Simulation summary

We ran PBEsol on HSE06 geometries on As on C's site in C (space group Fd-3m) (charge 0, spin 1/2, about C3v symmetry) (remark: the cell is far too small for this state) and found that its total arsenic spin population is 0.06 electrons and its total carbon spin population is 0.94 electrons.
When the gas-phase reaction SnMe(OMe)3 → Sn(OMe)3 + Me is calculated with ωB97M(2)//PBE0-D3(BJ), the bond strength as the dissociation enthalpy at T = 298 K is 290.7 kJ mol⁻¹.